First-principles data

Q: What does rSCAN give for FePdMn2N in P4/mmm?
A: The near-Fermi-level density of states (DOS, window half-width ≈ 0.2 eV) is 0.267 states/eV per atom, the spin polarisation of the electronic states near the Fermi level is -33.85 % and the maximum atom-resolved spin moment is 3.608 μB.

Task: estimate the MGGAC result for MoS2 (molybdenum disulfide) in P6_3mc, #186.
Answer: near-Fermi-level density of states (DOS, window half-width ≈ 0.2 eV) 0.394 states/eV per atom

Q: What does GGA-PBEsol give for intermetallic IrPtNi3Al5 in P4mm, #99 (biaxial ε∥ = -1.2%, (001) plane)?
A: The near-Fermi-level density of states (DOS, window half-width ≈ 0.2 eV) is 0.341 states/eV per atom, the E_strained − E_unstrained is 1.673 meV/atom and the mean in-plane stress σ∥ (positive = tensile) is -1.594 GPa.

Q: What does vdW-DF2 give for LaCuAg3Si2 (lanthanum copper silver silicide) in Amm2, #38?
A: The near-Fermi-level density of states (DOS, window half-width ≈ 0.2 eV) is 0.341 states/eV per atom.

Q: What does TASK give for SnTe2 (tin ditelluride) in P6_3/mmc, #194 (remark: doubtful)?
A: The near-Fermi-level density of states (DOS, window half-width ≈ 0.2 eV) is 0.300 states/eV per atom.

Task: estimate the r2SCAN+rVV10 result for intermetallic Ag8In in I4/mmm, #139 (remark: doubtful: the k-mesh, or the interpolation on it, may be too coarse).
Answer: near-Fermi-level density of states (DOS, window half-width ≈ 0.2 eV) 0.258 states/eV per atom

Q: What does HSE06+D3(BJ) give for Cu2Te (copper(I) telluride) in Cmcm, #63 (biaxial ε∥ = +1%, (010) plane)?
A: The near-Fermi-level density of states (DOS, window half-width ≈ 0.2 eV) is 0.301 states/eV per atom.

Task: estimate the GGA-PBEsol result for intermetallic Mn2Rh3Bi in P-3m1, #164.
Answer: near-Fermi-level density of states (DOS, window half-width ≈ 0.2 eV) 0.630 states/eV per atom, spin polarisation of the electronic states near the Fermi level 5.34 % and maximum atom-resolved spin moment 3.737 μB

Q: What does r²SCAN give for Sc5Sb4Se in I4/m, #87?
A: The near-Fermi-level density of states (DOS, window half-width ≈ 0.2 eV) is 0.261 states/eV per atom.

Task: estimate the r²SCAN result for intermetallic Hf5RhRu4 in P4/mmm, #123 ((001)-plane biaxial strain: +2%, cell clamped out of plane) (remark: doubtful).
Answer: near-Fermi-level density of states (DOS, window half-width ≈ 0.2 eV) 0.333 states/eV per atom and E_strained − E_unstrained 19.67 meV/atom

Task: estimate the GGA-PBEsol result for Sc2CuC2 (scandium copper carbide) in C2/m, #12 (uniaxial strain ε = -1% along [001]).
Answer: near-Fermi-level density of states (DOS, window half-width ≈ 0.2 eV) 0.457 states/eV per atom, E_strained − E_unstrained 0.294 meV/atom and uniaxial stress (tension positive) -0.885 GPa

Task: estimate the r²SCAN result for intermetallic Lu2Pt2In in P4/mbm, #127 (cell parameters taken from Y2Pt2In) (remark: doubtful).
Answer: near-Fermi-level density of states (DOS, window half-width ≈ 0.2 eV) 0.520 states/eV per atom

Task: estimate the GGA-PBEsol result for Bi2O2Te (bismuth oxytelluride) in I4/mmm, #139 (biaxial ε∥ = +1.6%, (100) plane).
Answer: near-Fermi-level density of states (DOS, window half-width ≈ 0.2 eV) 0.059 states/eV per atom, E_strained − E_unstrained 3.309 meV/atom and mean in-plane stress σ∥ (positive = tensile) 1.837 GPa

Task: estimate the r²SCAN result for intermetallic LiScPdNi in F-43m, #216 (cell parameters taken from MgScPdNi).
Answer: near-Fermi-level density of states (DOS, window half-width ≈ 0.2 eV) 0.512 states/eV per atom, mean carrier speed at the Fermi energy 4.940 10⁵ m/s and maximum atom-resolved spin moment 0.001 μB

Task: estimate the GGA-PBEsol result for intermetallic LaDyNi4Ga2 in P-6m2, #187.
Answer: near-Fermi-level density of states (DOS, window half-width ≈ 0.2 eV) 1.375 states/eV per atom, spin polarisation of the electronic states near the Fermi level -57.03 % and maximum atom-resolved spin moment 4.743 μB

Q: What does rev-vdW-DF2 give for intermetallic NbNi4Co in F-43m, #216?
A: The near-Fermi-level density of states (DOS, window half-width ≈ 0.2 eV) is 0.855 states/eV per atom, the spin polarisation of the electronic states near the Fermi level is -38.48 % and the maximum atom-resolved spin moment is 1.338 μB.

Q: What does vdW-DF-cx give for Nb6MoPd in I4/mmm (-1.5% biaxial strain in the (110) plane)?
A: The near-Fermi-level density of states (DOS, window half-width ≈ 0.2 eV) is 0.796 states/eV per atom.

Task: estimate the LDA result for TiCuB (titanium copper boride) in R-3m, #166.
Answer: near-Fermi-level density of states (DOS, window half-width ≈ 0.2 eV) 0.535 states/eV per atom

Q: What does HSE03 give for intermetallic Nb6InGa in Pm-3, #200 (remark: doubtful: the cell's symmetry or starting geometry may have kept it from a lower structure)?
A: The near-Fermi-level density of states (DOS, window half-width ≈ 0.2 eV) is 1.172 states/eV per atom.

Task: estimate the r²SCAN result for intermetallic La3Ni4Ga2 in C2/m, #12 ((100)-plane biaxial strain: +1.6%, cell clamped out of plane) (remark: doubtful: the average over energy may be far from the value at the Fermi level itself, and can even change the other way).
Answer: near-Fermi-level density of states (DOS, window half-width ≈ 0.2 eV) 0.762 states/eV per atom

Task: estimate the MS-PBEl result for intermetallic Cu4Al in I4/m, #87.
Answer: near-Fermi-level density of states (DOS, window half-width ≈ 0.2 eV) 0.288 states/eV per atom

Task: estimate the r²SCAN result for intermetallic LaGdNi4Ga2 in P-6m2, #187 (under an applied pressure of 4 GPa).
Answer: near-Fermi-level density of states (DOS, window half-width ≈ 0.2 eV) 0.548 states/eV per atom, spin polarisation of the electronic states near the Fermi level 2.56 % and maximum atom-resolved spin moment 6.828 μB

Q: What does vdW-DF3-opt1 give for Ba3BiO (barium bismuth oxide) in Pm-3m, #221?
A: The near-Fermi-level density of states (DOS, window half-width ≈ 0.2 eV) is 0.524 states/eV per atom.

Task: estimate the HSE result for intermetallic ZrNi2Al5 in I4/mmm, #139.
Answer: near-Fermi-level density of states (DOS, window half-width ≈ 0.2 eV) 0.211 states/eV per atom